Computed values

At the DFT (r2SCAN) level, Fe migration by the interstitial mechanism in TaC (space group Fm-3m) (remark: not checked against measurements) shows a migration barrier in all three dimensions of 2.06 eV and a highest saddle-point energy along the Fe diffusion path relative to bulk Fe of 7.75 eV.
At the ωB97M-V//ωB97X-D3(BJ) level, the oxidative addition reaction [Ir(acac)] + CH4 → [IrH(acac)(CH3)] in the gas phase (acac: acetylacetonate) (remark: this method missed its lab check on activation energies) shows a singlet TS enthalpy at 298 K with respect to the isolated reactants (step 2 of 2) of -79.7 kJ mol⁻¹.
According to rev-vdW-DF2, the elementary step Si2Cl6(ads) → SiCl2SiCl3(ads) + Cl(ads) on CO-precovered (3.8 nm⁻²) δ-Ni2Si(100) with Ni termination, indexed in the b < a < c setting (supercell area of 1.05 nm²) (remark: this method missed its lab check on clean surfaces' barriers; the layer rearranges into a higher form than its reference, and a lower one may exist; any barrier to entering the layer is left out; DFT didn't follow the whole path) has a transition-state energy relative to the gas-phase reactant of -0.22 eV.
At the DFT-PBEsol level, the band of the O-H stretch of weakly hydrogen-bonded OH bonded to Si (2 modes per cell) at the reacting site after the step O-SiMe3* + ZrCl4 → O-ZrCl3* + SiMe3Cl (earlier: SiMe3(NMe2) binds at O-H and loses NMe2 as HNMe2) on α-cristobalite SiO2(101) with 4.9 single silanols per nm² (1.6 nm² cell) (remark: the product may have lower forms) shows an average interatomic distance in the bonds that stretch of 0.978 Å.
At the RPBE on r2SCAN geometries level, Os diffusion via vacancies in NbB2 (space group P6/mmm, #191) (occupying the Nb lattice site, associated with a missing Nb atom) (remark: not checked against measurements) shows a binding energy of the solute–vacancy pair (positive values mean binding) of 0.04 eV.
According to r2SCAN with a full core hole, an O atom (neighbours Ga at 1.87 Å (which has 4 O), Zn at 1.93 Å (4 O), In at 2.23 Å (6 O); 1.43 Å from the defect) at an O vacancy (charge +2; the missing O was bonded to 2 Ga and 1 Zn; nearest metals Zn at 2.0 Å, Ga at 2.3 Å, Ga at 2.6 Å, In at 3.0 Å and Ga at 3.7 Å) in amorphous In-Ga-Zn oxide (In:Ga:Zn = 1:4:1) (remark: such values missed their lab check; a learned potential made the glass; includes a lasting rearrangement of the glass) has a change in oxygen K-edge X-ray absorption onset energy from that of the same atom without the defect of 0.31 eV and an O K-edge absorption centroid shift relative to the same atom without the defect of -0.67 eV.
According to DD-r2SCAN, W in an interstitial position in α-Al2O3 (total spin moment of 0 μB in the +6 charge state and 1 μB in the +5 charge state, with a metastable structure in the +5 charge state) (remark: the same atoms are lower as another defect; one charge is never the lowest (negative U); an unsure charge correction; such barriers missed their lab check, and real ones can be far lower) has a classical hole capture barrier at charge +5 from the configuration coordinate diagram of 0.01 eV and a non-radiative hole-capture barrier by Marcus theory, starting from charge state +5 of 0.01 eV.
At the hybrid DFT (HSE06) level, W in an interstitial position in m-HfO2 (M_tot = 1 μ_B at q = +5, M_tot = 0 μ_B at q = +4) (remark: the spin is unsure; an unsure charge correction; the host also self-traps holes; such barriers missed their lab check, and real ones can be far lower) shows a classical hole capture barrier at charge +4 from the configuration coordinate diagram of 0.33 eV and a non-radiative hole-capture barrier by Marcus theory, starting from charge state +4 of 0.31 eV.
According to DD-PBE0 on HSE06 geometries, Ca on Zr's site next to Ta on Zr's site in monoclinic ZrO2 (space group P21/c) (charge -2, spin 1/2, about C1 symmetry, nucleus: Zr with 7 O at 2.07 to 2.27 Å, 3.46 Å from the atom with the most spin) has an atomic spin population (Voronoi partitioning) of 0.016 electrons.
According to HISS, H_i in the interfacial region of SiO2 on Si(111) (3.4 Å from interface 1 on the amorphous SiO2 side, Fermi level at the Si VBM, H2 molecules as reference, 1 O neighbours (q = +1), 1 Si neighbours (q = -1)) (remark: one site in one model; its rebonding leaves an atom further out short of a bond; the H stays a proton, with its electrons on the stack's own atoms; not checked against measurements) has a formation energy of the 0 charge state of 2.07 eV.
According to hybrid DFT (HSE06), a substitutional Se atom next to a substitutional B atom in Si (M_tot = 0 μ_B at q = +1, M_tot = 1 μ_B at q = 0) (remark: from an extrapolated curve; such barriers missed their lab check, and real ones can be far lower) has a classical electron capture barrier at charge +1 from the configuration coordinate diagram of 0.77 eV.
According to optB88-vdW//rev-vdW-DF2, the reaction Co(iPr-dad)2* → Co(CH3CH(CH3)NCHCNCH(CH3)CH3)(iPr-dad)* + H* on Si-terminated CoSi2(111) precovered with 0.7 iPr-dad per nm² (1.49 nm² cell, iPr-dad: 1,4-diisopropyl-1,4-diazabutadiene) (remark: the same calculation in rev-vdW-DF2 missed its lab check on clean surfaces' barriers; any barrier to entering the layer is left out) has a transition-state energy relative to the gas-phase reactant of -0.54 eV.